{"formula": "Al-doped ZnO (P63mc, 2.78% of Zn sites substituted, 1.2×10²¹ cm⁻³)", "case": "neutral dopants in a periodic supercell, undoped r2SCAN lattice parameters, without SOC", "xc": "TASK on r²SCAN geometries", "remark": "the same calculation in HSE06 missed its lab check", "optical effective mass along c (undoped host with as many electrons in rigid bands) [m_e]": 0.447, "optical effective mass perpendicular to c (undoped host with as many electrons in rigid bands) [m_e]": 0.467}
{"formula": "As-doped 2H-MoSe2 (P63/mmc, 6.25% of Se sites substituted, 2.0×10²¹ cm⁻³)", "case": "bulk layered host at its undoped r2SCAN+rVV10 lattice constants, regularly spaced neutral dopants, without spin-orbit effects", "xc": "TASK on r²SCAN+rVV10 geometries", "remark": "the same calculation in HSE06 missed its lab check", "optical effective mass along c (undoped host with as many holes in rigid bands) [m_e]": 1.59, "optical effective mass perpendicular to c (undoped host with as many holes in rigid bands) [m_e]": 0.857}
{"formula": "Al-doped InGaZnO4 (R3m, 25% of Zn sites substituted, 3.1×10²¹ cm⁻³)", "case": "crystalline, Ga and Zn in distinct layers, ordered neutral dopants, lattice constants fixed at pristine r2SCAN values, SOC neglected", "xc": "LAK on r²SCAN geometries", "remark": "the same calculation in HSE06 missed its lab check", "optical effective mass along c (undoped host with as many electrons in rigid bands) [m_e]": 0.960, "optical effective mass perpendicular to c (undoped host with as many electrons in rigid bands) [m_e]": 0.555}
{"formula": "heavily Bi-doped Si3Ge (P-4m2) with 2.08% substitution on the Si sublattice (7.5×10²⁰ cm⁻³)", "case": "ordered alloy, periodic array of neutral dopants, site beside 2 Si and 2 Ge, at the undoped r2SCAN lattice, site symmetry mm2, no spin-orbit coupling", "xc": "HSE06 on r²SCAN geometries", "remark": "this method missed its lab check; another form is close in energy, and other methods may prefer it", "optical effective mass along c (undoped host with as many electrons in rigid bands) [m_e]": 0.414, "optical effective mass perpendicular to c (undoped host with as many electrons in rigid bands) [m_e]": 0.443}
{"formula": "Sn-doped GaN (P63mc, 2.08% of Ga sites substituted, 9.2×10²⁰ cm⁻³)", "case": "neutral dopants in a periodic supercell, undoped r2SCAN lattice parameters, without SOC", "xc": "HSE06 on r²SCAN geometries", "remark": "this method missed its lab check", "optical effective mass along c (undoped host with as many electrons in rigid bands) [m_e]": 0.376, "optical effective mass perpendicular to c (undoped host with as many electrons in rigid bands) [m_e]": 0.423}
{"formula": "InGaZnO4 (R3m) with Sn on 6.25% of the Ga sites (7.7×10²⁰ cm⁻³)", "case": "crystal with Ga and Zn in separate layers, periodic array of neutral dopants, at the undoped r2SCAN lattice, no spin-orbit coupling", "xc": "LAK on r²SCAN geometries", "remark": "the same calculation in HSE06 missed its lab check", "optical effective mass along c (undoped host with as many electrons in rigid bands) [m_e]": 0.400, "optical effective mass perpendicular to c (undoped host with as many electrons in rigid bands) [m_e]": 0.391}
{"formula": "Nb-doped 2H-MoSe2 (P63/mmc) with 2% of Mo sites substituted (3.2×10²⁰ cm⁻³)", "case": "bulk layered host at its undoped r2SCAN+rVV10 lattice constants, regularly spaced neutral dopants, without spin-orbit effects", "xc": "TASK on r²SCAN+rVV10 geometries", "remark": "the same calculation in HSE06 missed its lab check", "optical effective mass along c (undoped host with as many holes in rigid bands) [m_e]": 1.13, "optical effective mass perpendicular to c (undoped host with as many holes in rigid bands) [m_e]": 0.826}
{"formula": "Nb-doped ZnO (P63mc, 2.78% of Zn sites substituted, 1.2×10²¹ cm⁻³)", "case": "periodic array of neutral dopants, at the undoped r2SCAN lattice, site symmetry m, no spin-orbit coupling", "xc": "HSE06 on r²SCAN geometries", "remark": "this method missed its lab check; another form is close in energy, and other methods may prefer it", "optical effective mass along c (undoped host with as many electrons in rigid bands) [m_e]": 0.435, "optical effective mass perpendicular to c (undoped host with as many electrons in rigid bands) [m_e]": 0.453}
{"formula": "InGaZnO4:Al (R3m) at a doping concentration of 7.7×10²⁰ cm⁻³ (6.25% of Zn replaced)", "case": "crystalline, Ga and Zn in distinct layers, ordered neutral dopants, lattice constants fixed at pristine r2SCAN values, SOC neglected", "xc": "r2SCAN", "remark": "the same calculation in HSE06 missed its lab check", "optical effective mass along c (undoped host with as many electrons in rigid bands) [m_e]": 0.395, "optical effective mass perpendicular to c (undoped host with as many electrons in rigid bands) [m_e]": 0.389}
{"formula": "Ge-doped ZnO (P63mc, 2.08% of Zn sites substituted, 8.8×10²⁰ cm⁻³)", "case": "neutral dopants in a periodic supercell, undoped r2SCAN lattice parameters, without SOC", "xc": "LAK on r²SCAN geometries", "remark": "the same calculation in HSE06 missed its lab check", "optical effective mass along c (undoped host with as many electrons in rigid bands) [m_e]": 0.508, "optical effective mass perpendicular to c (undoped host with as many electrons in rigid bands) [m_e]": 0.526}
{"formula": "InGaZnO4:Si (R3m) at a doping concentration of 7.7×10²⁰ cm⁻³ (6.25% of Ga replaced)", "case": "crystalline, Ga and Zn in distinct layers, ordered neutral dopants, lattice constants fixed at pristine r2SCAN values, SOC neglected", "xc": "TASK on r²SCAN geometries", "remark": "the same calculation in HSE06 missed its lab check", "optical effective mass along c (undoped host with as many electrons in rigid bands) [m_e]": 0.414, "optical effective mass perpendicular to c (undoped host with as many electrons in rigid bands) [m_e]": 0.396}
{"formula": "Hf-doped InGaZnO4 (R3m, 11.1% of In sites substituted, 1.4×10²¹ cm⁻³)", "case": "ordered uncharged dopants of point symmetry m, crystal with separate gallium and zinc layers, r2SCAN-optimized lattice of the undoped material, spin-orbit effects ignored", "xc": "LAK on r²SCAN geometries", "remark": "the same calculation in HSE06 missed its lab check; another form is close in energy, and other methods may prefer it", "optical effective mass along c (undoped host with as many electrons in rigid bands) [m_e]": 0.518, "optical effective mass perpendicular to c (undoped host with as many electrons in rigid bands) [m_e]": 0.444}
{"formula": "ZnO (P63mc) with Ga on 1.39% of the Zn sites (5.9×10²⁰ cm⁻³)", "case": "periodic array of neutral dopants, at the undoped r2SCAN lattice, no spin-orbit coupling", "xc": "LAK on r²SCAN geometries", "remark": "the same calculation in HSE06 missed its lab check", "optical effective mass along c (undoped host with as many electrons in rigid bands) [m_e]": 0.389, "optical effective mass perpendicular to c (undoped host with as many electrons in rigid bands) [m_e]": 0.403}
{"formula": "GaN (P63mc) with Sn on 6.25% of the Ga sites (2.7×10²¹ cm⁻³)", "case": "periodic array of neutral dopants, at the undoped r2SCAN lattice, no spin-orbit coupling", "xc": "r2SCAN", "remark": "the same calculation in HSE06 missed its lab check", "optical effective mass along c (undoped host with as many electrons in rigid bands) [m_e]": 0.593, "optical effective mass perpendicular to c (undoped host with as many electrons in rigid bands) [m_e]": 0.663}
{"formula": "N-doped 2H-WS2 (P63/mmc) with 2.08% of S sites substituted (7.7×10²⁰ cm⁻³)", "case": "bulk layered host at its undoped r2SCAN+rVV10 lattice constants, regularly spaced neutral dopants, without spin-orbit effects", "xc": "LAK on r²SCAN+rVV10 geometries", "remark": "the same calculation in HSE06 missed its lab check", "optical effective mass along c (undoped host with as many holes in rigid bands) [m_e]": 0.933, "optical effective mass perpendicular to c (undoped host with as many holes in rigid bands) [m_e]": 0.716}
{"formula": "Zr-doped InGaZnO4 (R3m, 11.1% of Ga sites substituted, 1.4×10²¹ cm⁻³)", "case": "crystalline, Ga and Zn in distinct layers, ordered neutral dopants, lattice constants fixed at pristine r2SCAN values, SOC neglected", "xc": "HSE06 on r²SCAN geometries", "remark": "this method missed its lab check", "optical effective mass along c (undoped host with as many electrons in rigid bands) [m_e]": 0.534, "optical effective mass perpendicular to c (undoped host with as many electrons in rigid bands) [m_e]": 0.424}